Simulation summary

With HSEsol, we obtain for tetragonal V2Al (No. 139) (remark: without LO-TO splitting) a highest zone-center phonon of 363 cm⁻¹.
With PET-OMat-S (machine-learned potential), we obtain for orthorhombic PtSiGe (No. 31) a lowest optical phonon at the zone centre (negative if imaginary) of 69.81 cm⁻¹.
Calculations on MgBeZn2Te4 (R3m) with PET-OMAD-S (machine-learned potential) yield a lowest optical phonon at the zone centre (negative if imaginary) of 32.12 cm⁻¹.
Calculations on tetragonal SrCa3S4 (No. 123) (-0.75% [110] uniaxial strain) with DFT-r2SCAN yield a computed smallest direct gap of 2.810 eV.
Calculations on tetragonal ScTi2Al4 (No. 139) with DFT-r2SCAN yield a volume of 17.4 Å³ per atom.
With r2SCAN-L, we obtain for trigonal W2MoSnC4 (No. 156) a density of states within about 0.2 eV of the Fermi level of 0.393 states/eV per atom.
With SevenNet-0 (machine-learned potential), we obtain for tetragonal Sc4Au6CuAg (No. 107) (remark: without LO-TO splitting) a highest zone-center phonon of 198 cm⁻¹.
Calculations on monoclinic LaCN2I (No. 11) with DFT-r2SCAN yield a lowest optical phonon at the zone centre (negative if imaginary) of 75.16 cm⁻¹, a mean electronic relative permittivity of 5.378 and a long-wavelength refractive index (mean over directions) of 2.319.
With DFT-PBEsol, we obtain for Ta4CN3 (Pm) an elastic Debye temperature of 375.0 K.
Calculations on MgZnCd2Te4 (Pm) with HSEsol yield an electron effective mass of 0.12 electron masses.
With DFT-PBEsol, we obtain for Zr3Ti3Sn2P (P-62m) (on the lattice of Zr3Ti3Ge2P) a density of states within about 0.2 eV of the Fermi level of 0.344 states/eV per atom.
With MACE-MPA-0 (machine-learned potential), we obtain for orthorhombic Mg3HgO4 (No. 44) (remark: doubtful: the cell is unstable against strain in DFT) a shear modulus (Hill average) of 26.49 GPa, a Young's modulus (Hill average) of 73.07 GPa, a Poisson's ratio (Hill average) of 0.379, a longitudinal speed of sound in a polycrystal of 4.999 km/s, a transverse speed of sound in a polycrystal of 2.206 km/s and an elastic Debye temperature of 316.4 K.
With DFT-HSE06, we obtain for rhombohedral MgHgS2 (No. 166) (at 6 gigapascals) a lattice constant a of 3.756 Å, a lattice constant c of 21.30 Å, a density of 5.532 g/cm³, a mean distance to the nearest neighbour of 2.342 Å, a shortest distance from S to its first shell of neighbours of 2.285 Å and a longest distance from S to its first shell of neighbours of 2.511 Å.
With DFT-PBEsol, we obtain for Ba2InO3Br (P4/nmm) (-1% biaxial strain in the (001) plane) a static dielectric constant of 22.7.
Calculations on orthorhombic NaSe3 (No. 44) with SevenNet-0 (machine-learned potential) yield a volume of 27.0 Å³ per atom.
Calculations on trigonal KPdO6Br (No. 149) with optB88-vdW yield a volume of 14.7 Å³ per atom.